compound, space group, functional, result
Ca3BiSb, "R-3, rhombohedral", r2SCAN, volumetric mass density 3.91 g/cm^3; energy above the convex hull of competing phases 82 meV atom⁻¹; cohesive energy 3.27 eV/atom
YZnSi, P63/mmc, r2SCAN, volumetric mass density 5.17 g/cm^3; energy above the convex hull of competing phases 8 meV atom⁻¹; cohesive energy 4.14 eV/atom; Fermi-level density of states 0.44 per eV per atom
HgSnF6, "R-3, rhombohedral", r2SCAN+rVV10, volumetric mass density 6.20 g/cm^3; energy above the convex hull of competing phases -23 meV atom⁻¹; cohesive energy 3.52 eV/atom
ZrV2O6Br2, "P-3m1, trigonal", r2SCAN, volumetric mass density 3.61 g/cm^3; energy above the convex hull of competing phases 25 meV atom⁻¹; cohesive energy 5.64 eV/atom
ZrNb5Ga2, "P-4m2, tetragonal", r2SCAN, volumetric mass density 8.14 g/cm^3; energy above the convex hull of competing phases 111 meV atom⁻¹; cohesive energy 5.66 eV/atom; Fermi-level density of states 1.17 per eV per atom
Mg3PbSe, R-3m, r2SCAN+rVV10, volumetric mass density 4.61 g/cm^3; energy above the convex hull of competing phases 431 meV atom⁻¹; cohesive energy 2.50 eV/atom; Fermi-level density of states 0.29 per eV per atom
Hf2SnN3, R-3m, r2SCAN+rVV10, volumetric mass density 10.00 g/cm^3; energy above the convex hull of competing phases 65 meV atom⁻¹; cohesive energy 6.66 eV/atom; Fermi-level density of states 0.10 per eV per atom
MgCuP, "Pnma, orthorhombic", r2SCAN+rVV10, volumetric mass density 4.52 g/cm^3; cohesive energy 3.68 eV/atom